rhombohedral Mg2GeSiO6 (space group R3) (ε_biax = -0.5% in the (0001) plane) was studied in MACE-MPA-0 (machine-learned potential), where its energy relative to the unstrained cell equals 0.700 meV/atom and its mean in-plane stress, positive in tension equals -2.375 GPa.